Q: What does vdW-DF-C09 give for ZnSn3O4 (Pmm2, no. 25)?
A: The cell volume per atom is 17.3 Å3/atom.

Task: estimate the MS1 result for SrPd2SiAs (I4mm, no. 107).
Answer: computed band gap 0.00 eV

Q: What does r²SCAN give for δ1-MoN (+0.75% shear, axes [1-100] and [11-20]) (remark: without LO-TO splitting)?
A: The highest Γ-point phonon frequency is 506 cm^-1.

Task: estimate the PET-OMat-S (machine-learned potential) result for MnFeSn2 (Fm-3m, no. 225) (remark: without LO-TO splitting).
Answer: highest Γ-point phonon frequency 195 cm^-1

Task: estimate the r²SCAN result for ordered Ba0.5Sr0.5Te (P4/mmm, no. 123) (under an applied pressure of 1 GPa).
Answer: lowest zone-centre optic mode frequency (negative when imaginary) 44.49 cm^-1, lattice thermal conductivity at 300 K, averaged over x, y and z 7.001 W/m-K, lattice thermal conductivity κ_⊥ (normal to c) at 300 K 7.280 W/m-K, κ_L along the c axis at 300 K 6.444 W/m-K and orientation-averaged phonon thermal conductivity at 300 K for isotopically pure material 7.181 W/m-K

Task: estimate the r²SCAN result for Rb2PdSe2 (Immm, no. 71).
Answer: lowest zone-centre optic mode frequency (negative when imaginary) 53.80 cm^-1, lattice thermal conductivity at 300 K, averaged over x, y and z 2.183 W/m-K and orientation-averaged phonon thermal conductivity at 300 K for isotopically pure material 2.209 W/m-K

Q: What does GGA-PBEsol give for TaCuZn2 (P4mm, no. 99)?
A: The directionally averaged resistivity–mean free path product is 9.793 10⁻¹⁶ Ω m², the basal-plane ρλ is 8.199 10⁻¹⁶ Ω m², the ρλ product along [001] is 16.02 10⁻¹⁶ Ω m², the VRH Poisson's ratio is 0.306, the longitudinal sound speed in the polycrystalline material is 4.567 km s⁻¹ and the transverse elastic wave velocity in the polycrystal is 2.415 km s⁻¹.

Q: What does PET-MAD-S 1.6 (machine-learned potential) give for In2AlGaS4 (I-42m) (on the lattice of In2AlGaSe4) (remark: without LO-TO splitting)?
A: The highest Γ-point phonon frequency is 451 cm^-1.

Q: What does r²SCAN give for Ca2Ir (Fm-3m, no. 225)?
A: The cell volume per atom is 26.7 Å3/atom.

Task: estimate the r²SCAN result for LiLuSiCO6 (R3, no. 146).
Answer: average high-frequency dielectric constant 2.958, orientationally averaged refractive index in the long-wavelength limit 1.720 and Δn (n_e − n_o) -0.136

Task: estimate the r²SCAN result for CuAl2PSe2 (I-4m2) (remark: doubtful).
Answer: conduction-band effective mass 0.51 mₑ

Q: What does GAM give for AgAuAl2 (P4mm, no. 99) (remark: doubtful: it relaxed to a cell whose proportions differ from the given one's by over 8%)?
A: The computed band gap is 0.00 eV.

Task: estimate the HISS result for Eu2Cu2SiGe (P-6m2) (remark: doubtful: it relaxed to a cell whose proportions differ from the given one's by over 8%).
Answer: cell volume per atom 22.6 Å3/atom

Q: What does r²SCAN give for WRu3Al2 (P4/mmm, no. 123) ((100) in-plane biaxial strain of +1%)?
A: The lattice parameter c is 9.205 Å, the mass density is 10.73 g/cm³, the avg. NN distance r_NN is 2.607 Å, the minimum distance from Al to its nearest neighbors is 2.567 Å, the longest Al bond length in the first coordination shell is 3.174 Å and the strain perpendicular to the (100) plane is -0.932 %.

Task: estimate the GGA-PBEsol result for CsRb2KH4 (Cmmm, no. 65).
Answer: static dielectric constant ε_0 8.9

Q: What does PET-OMat-S (machine-learned potential) give for Ag2InGaO4 (Pmma, no. 51)?
A: The lowest zone-centre optic mode frequency (negative when imaginary) is 29.60 cm^-1, the lattice thermal conductivity at 300 K, averaged over x, y and z is 8.250 W/m-K and the orientation-averaged phonon thermal conductivity at 300 K for isotopically pure material is 8.285 W/m-K.

Task: estimate the HSE result for Ca4Pd4MgZn (C2/m, no. 12).
Answer: density of states within about 0.2 eV of the Fermi energy 0.323 states/eV per atom

Q: What does LDA (VWN) give for Mg2TaAlB8 (P6/mmm, no. 191)?
A: The density of states within about 0.4 eV of the Fermi energy is 0.151 states/eV per atom.

Task: estimate the HISS result for RuPdAs (P4/nmm).
Answer: computed band gap 0.00 eV

Q: What does SevenNet-l3i5 (machine-learned potential) give for In4NAs2Bi (I-4, no. 82) (remark: without LO-TO splitting)?
A: The highest Γ-point phonon frequency is 338 cm^-1.

Q: What does HSE give for Ag2Ga2SSe3 (C2)?
A: The computed band gap is 1.65 eV.

Task: estimate the SevenNet-0+D3(BJ) (machine-learned potential) result for SrPbHf2O6 (Imm2, no. 44) (remark: without LO-TO splitting).
Answer: highest Γ-point phonon frequency 795 cm^-1

Q: What does GGA-PBEsol give for Hf6PtAl2 (P-62m, no. 189) (under an applied pressure of 6 GPa)?
A: The density of states within about 0.2 eV of the Fermi energy is 0.839 states/eV per atom.

Q: What does PET-OMat-S (machine-learned potential) give for GaAlIn2As2PSb (Pm)?
A: The cell volume per atom is 27.4 Å3/atom.

Task: estimate the GGA-PBEsol result for Rh5Cu (P4/mmm, no. 123) (remark: without LO-TO splitting).
Answer: highest Γ-point phonon frequency 256 cm^-1

Q: What does GGA-PBEsol give for Nb2W2CN3 (P3m1, no. 156)?
A: The computed band gap is 0.00 eV.

Q: What does HSE give for FePb2 (P42/mnm, no. 136) (remark: not the ground state; doubtful: the cell isn't fully relaxed)?
A: The cell volume per atom is 27.2 Å3/atom.

Task: estimate the QSGW result for AuBiS2 (R-3m, no. 166) ((0001) in-plane biaxial strain of -1.5%).
Answer: computed lowest direct bandgap 2.787 eV

Task: estimate the GGA-PBEsol result for Ta2SiGe3 (Cm).
Answer: longitudinal sound speed in the polycrystalline material 5.708 km s⁻¹, transverse elastic wave velocity in the polycrystal 3.563 km s⁻¹ and Debye temperature Θ_D from the average sound velocity 468.7 K

Task: estimate the r²SCAN result for CrPd2Zn (Fmmm, no. 69).
Answer: bulk modulus B_0 148 GPa

Q: What does r²SCAN give for Pt6CdAg3 (Pm, no. 6)?
A: The cell parameter a is 4.832 Å, the unit-cell parameter b is 2.811 Å, the lattice parameter c is 11.89 Å, the mass density is 16.67 g/cm³, the avg. NN distance r_NN is 2.794 Å and the β angle of the conventional unit cell is 97.64 °.

Q: What does GGA-PBEsol give for MgZn3Se4 (P-43m)?
A: The average high-frequency dielectric constant is 6.649, the lattice thermal conductivity at 300 K, averaged over x, y and z is 11.72 W/m-K, the orientation-averaged phonon thermal conductivity at 300 K for isotopically pure material is 12.20 W/m-K, the orientationally averaged refractive index in the long-wavelength limit is 2.579 and the Δn (n_e − n_o) is 0.000.